{"compound": "Fe4Pt", "space_group": "I4/m", "system": "(110) facet, 4.6 Å film", "method": "r2SCAN+rVV10", "net spin moment [μB per atom]": 2.6}
{"compound": "Rb2NiBr5", "space_group": "I4mm", "system": "(100) facet, 14.9 Å film", "method": "DFT-PBEsol", "net spin moment [μB per atom]": 0.1}
{"compound": "CsKOs2F12", "space_group": "R-3m", "method": "r2SCANh", "net spin moment [μB per atom]": 0.4}
{"compound": "Sr2Ni3", "space_group": "P-3m1", "system": "(10-10) facet, 3.5 Å film", "method": "DFT-PBEsol", "net spin moment [μB per atom]": 0.2}
{"compound": "Zr2Ti2CrN5", "space_group": "I4mm", "system": "(110) facet, 4.4 Å film", "method": "DFT-PBEsol", "remark": "not the ground state", "net spin moment [μB per atom]": 0.2}
{"compound": "Mn3Ge2", "space_group": "R-3m", "method": "DFT-r2SCAN", "net spin moment [μB per atom]": 1.6}
{"compound": "NiNbGe2", "space_group": "P4/nmm", "method": "HSE12s", "net spin moment [μB per atom]": 0.2}
{"compound": "V2FePt3", "system": "(010)-cut slab, about 11 Å thick ({110} on the underlying tetragonal axes), with Ni for the outermost Pt", "method": "DFT-PBEsol", "remark": "doubtful", "net spin moment [μB per atom]": 0.0}
{"compound": "MnCu2In", "space_group": "Fm-3m", "method": "DFT-r2SCAN", "net spin moment [μB per atom]": 1.0, "expt.": "saturation moment per atom = 1 μB"}
{"compound": "Ti4CoZn3", "space_group": "P4/mmm", "system": "(110) facet, 6.4 Å film", "method": "DFT-HSE06", "net spin moment [μB per atom]": 0.4}
{"compound": "Na3Li3Zn2NiO6", "space_group": "P31m", "method": "TASK", "net spin moment [μB per atom]": 0.1}
{"compound": "MnCu2Ga", "space_group": "Fm-3m", "system": "(110) facet, 8.3 Å film", "method": "DFT-HSE06", "net spin moment [μB per atom]": 1.1}
{"compound": "Ba2NiN2", "space_group": "I4/mmm", "system": "(001) surface, 12.6 Å film", "method": "BEEF-vdW", "net spin moment [μB per atom]": 0.4}
{"compound": "Pt4Ni5", "space_group": "I4/mmm", "method": "DFT-PBEsol", "net spin moment [μB per atom]": 0.5}
{"compound": "SrMnSi", "system": "(100)-cut slab, about 10 Å thick (on the ordered crystal's own axes), with Ba for the outermost Sr", "method": "DFT-HSE06", "net spin moment [μB per atom]": 1.1}
{"compound": "CsCuF3", "space_group": "P4/mbm", "system": "(101) facet, 6.7 Å film", "method": "r2SCAN+D3(BJ)", "net spin moment [μB per atom]": 0.2}
{"compound": "Zr8Cr3Pt", "space_group": "C222", "method": "DFT-PBEsol", "net spin moment [μB per atom]": 0.1}
{"compound": "Cs4CdFeF8", "space_group": "Cmmm", "method": "DFT (LDA)", "net spin moment [μB per atom]": 0.3}
{"compound": "TaW2Co12", "space_group": "I4/m", "method": "DFT-r2SCAN", "net spin moment [μB per atom]": 1.1}
{"compound": "Sm2O2S (samarium oxysulfide)", "space_group": "P-3m1", "method": "TM", "net spin moment [μB per atom]": 2.0}
{"compound": "Ru4FeGa5", "space_group": "P4/mmm", "system": "(101) surface, 11.7 Å film", "method": "HSE03", "net spin moment [μB per atom]": 0.4}
{"compound": "MoO2 (molybdenum dioxide)", "space_group": "Fm-3m", "system": "(311) facet, 8.9 Å film", "method": "DFT (LDA)", "remark": "doubtful", "net spin moment [μB per atom]": 0.2}
{"compound": "ZrV2Te6", "space_group": "C2/m", "system": "2D slab, 1 layer", "method": "r2SCAN+D3(BJ)", "remark": "doubtful: the cells may differ in a second way, such as a distortion that only some of them made, so their differences needn't come from the stated change", "net spin moment [μB per atom]": 0.3}
{"compound": "Y3Fe2B2N3", "space_group": "I4/mmm", "method": "DFT-r2SCAN", "net spin moment [μB per atom]": 0.3}
{"compound": "SrMnTeO6", "space_group": "P312", "method": "BEEF-vdW", "net spin moment [μB per atom]": 0.3}
{"compound": "Ni3Cu", "space_group": "R-3m", "system": "(11-20) facet, 3.7 Å film", "method": "DFT-PBEsol", "net spin moment [μB per atom]": 0.5}
{"compound": "Rh3Ni4", "space_group": "I4/mmm", "system": "(101) facet, 7.8 Å film", "method": "DFT-PBEsol", "net spin moment [μB per atom]": 0.6}
{"compound": "Co3Cu", "space_group": "P4/mmm", "system": "(110) surface, 8.7 Å film", "method": "MS-B86bl", "net spin moment [μB per atom]": 1.4}
{"compound": "Co3Pt", "space_group": "I4/mmm", "system": "(100) facet, 7.2 Å film", "method": "DFT-PBEsol", "net spin moment [μB per atom]": 1.5}
{"compound": "CeAgCd2", "space_group": "Fm-3m", "method": "HISS", "net spin moment [μB per atom]": 0.3}
{"compound": "Fe6Ga2Al", "space_group": "C2/m", "system": "(100) facet, 7.9 Å film", "method": "r2SCAN+rVV10", "remark": "doubtful: the cells may differ in a second way, such as a distortion that only some of them made, so their differences needn't come from the stated change", "net spin moment [μB per atom]": 1.7}
{"compound": "TiRuFeAl", "space_group": "F-43m", "method": "LDA+SOC", "net spin moment [μB per atom]": 0.2}